Simulation summary

SnAt2 (P63mc), sheet, 1 layer
functional: TASK
calculated lowest direct bandgap: 3.010 eV

CdSn3Se4 (P4/mmm), (110) surface, 11.8 Å film
functional: BLYP
calculated lowest direct bandgap: 0.506 eV

NiSrF₆ (R3̄m, no. 166)
functional: HSE06
calculated lowest direct bandgap: 4.103 eV

ordered AlAs₀.₂₅Sb₀.₇₅ (P3m1, no. 156), (112̄0) slab, 4.3 Å film
functional: HSE06
calculated lowest direct bandgap: 2.323 eV

Ga₆P₅As (P31m, no. 157), (101̄0) slab, 11.6 Å film
functional: HSE06
calculated lowest direct bandgap: 2.387 eV

ordered InAs₀.₂Sb₀.₈ (Imm2, no. 44)
functional: HISS
calculated lowest direct bandgap: 0.439 eV

TaZn₂N₃ (Cmc2₁, no. 36), (100) slab, 4.9 Å film
functional: SCAN+rVV10
calculated lowest direct bandgap: 2.755 eV

CdSiPAs (Cc, no. 9), (010) slab, 8.1 Å film
functional: r2SCAN
calculated lowest direct bandgap: 1.061 eV